Calculations on the (001) surface plane of Mo2Si6W [C222, #21] (film thickness 6.6 Å) with PBE yield a work function of 4.22 eV.
Calculations on the (110) surface plane of Nb3Ta [Fm-3m, #225] (film thickness 4.7 Å) with r2SCAN yield a work function of 4.51 eV.
Calculations on the (010) surface plane of GeNi2Si [P21/m, #11] (film thickness 10.1 Å) with PBEsol yield a work function of 4.76 eV.
With r2SCAN, we obtain for a (100) film of Ba2K5Sb3 (around 9 Å in thickness, indices relative to the ordered structure's axes, outermost K exchanged for Rb) (remark: doubtful) a work function of 2.31 eV.
Calculations on the (0001) surface plane of hcp copper (film thickness 8.2 Å) with PBE yield a work function of 4.68 eV. In experiments on Cu (phase not stated), the work function is 4.65 eV (polycrystal or average over low-index faces).
With vdW-DF, we obtain for the (101) surface plane of B2Ir2Zn [I4/mmm, #139] (film thickness 5.8 Å) a work function of 4.10 eV.
With PBEsol, we obtain for the (110) surface plane of GeMoSi [I4mm, #107] (film thickness 6.9 Å) a work function of 4.29 eV.
Calculations on a (11-20) film of LiPt (approximately 8 Å thick, with In on the outermost Li sites) with PBEsol yield a work function of 4.36 eV.